compound; system; method; remark; log10 of the equilibrium fractional coverage by the intact molecule, ignoring reactions (250 °C)
bare Cu(111) surface; "(cyclopentadienyl)trimethoxohafnium adsorbed on a full inhibitor layer of acetic acid (bound by AcOH → C2H3O2* + ½ H2; 6.7 per nm²), lateral cell area 1.48 nm², under 10 Pa of gas"; transition-state theory on optB88-vdW//r2SCAN+rVV10; "not checked against measurements; with estimated vibrations"; -9.4
clean TiN(100); "H2 adsorbed on a full inhibitor layer of benzotriazole (bound by benzotriazole → C6H4N3* + ½ H2; 5.0 per nm²), lateral cell area 1.78 nm², under 10 Pa of gas"; transition-state theory on rev-vdW-DF2//r2SCAN+rVV10; r2SCAN+rVV10 missed its lab check on layers' densities and losses; -9.4
a-HfO2 slab with 6.7 surface OH per nm²; (cyclopentadienyl)indium adsorbed, lateral cell area 1.19 nm², under 10 Pa of gas; transition-state theory on ωB97M-V//r2SCAN+rVV10; "not checked against measurements; one patch of a glass that a learned potential made"; -3.5
bare W(110) surface; "tetrakis(dimethylamido)hafnium adsorbed on a full inhibitor layer of (tert-butyl)(dimethylamino)dimethylsilane (bound by SiMe2(tBu)(NMe2) → SiC8H20N* + ½ H2; 2.0 per nm²), lateral cell area 1.48 nm², under 10 Pa of gas"; transition-state theory on r2SCAN+rVV10; "not checked against measurements; with estimated vibrations"; -8.9